DFT results

crystal & symmetry & method & remark & result & experiment \\
\hline
Bi$_2$Rh & C2/m & r2SCAN+rVV10 & - & intraband plasma frequency 4.32 eV; RMS Fermi velocity 6.01 ×10⁵ m/s; electrical resistivity times electron MFP 16.8 ×10⁻¹⁶ Ω m²; smallest principal plasma frequency 3.71 eV; maximum plasma frequency 4.76 eV; ρλ along the most favorable axis 14.0 ×10⁻¹⁶ Ω m² & - \\
γ-Li$_3$PO$_4$ & - & DFT (r2SCAN) & - & b-axis hole mass m$_h$,b 5.2 m₀; c-axis hole mass m$_h$,c 6.6 m₀; m*$_h$,a 13 m₀ & - \\
Pd$_3$BaS$_4$ & Pm-3n & DFT (r2SCAN) & - & partial DOS of Ba 5d states at E$_F$ per eV and Ba atom 0.009; partial DOS of Pd 4d states at E$_F$ per eV and Pd atom 0.12; partial DOS of S 3p states at E$_F$ per eV and S atom 0.16 & - \\
SiO$_2$ & Cm & DFT (r2SCAN) & - & formation energy per atom -3.0 eV/atom & SiO2 (α-tridymite): formation enthalpy -909.06 kJ/mol (298 K) \\
CrScC$_2$ & P6$_3$/mmc & DFT (r2SCAN) & - & fractional change in magnetic moment per fractional change in volume 3.51; bulk modulus −V(∂P/∂V) 189 GPa & - \\
C10H5Cl4NS2 & P21 & r2SCAN+rVV10 & - & electron effective mass along b 2.2 m₀; electron effective mass at 14° from the c axis 18 m₀; m$_e$* (14° from a*) 36 m₀ & - \\
Zr$_2$Si & Pnma & DFT (r2SCAN) & - & (ρλ)_max (worst transport axis) 25.2 ×10⁻¹⁶ Ω m² & - \\
In$_2$Yb & P6$_3$/mmc & DFT (r2SCAN) & metallic, and in good metals electrons carry most of the heat & electronic thermal conductivity from the Wiedemann–Franz law at 300 K 37 W/m·K; B/G 1.52; speed of sound (longitudinal) 3.31 km s⁻¹; shear wave velocity 1.96 km s⁻¹; average sound velocity 2.17 km s⁻¹; Debye temperature (Θ$_D$) 218 K; minimum lattice thermal conductivity κ$_{min}$ 0.46 W/m·K & - \\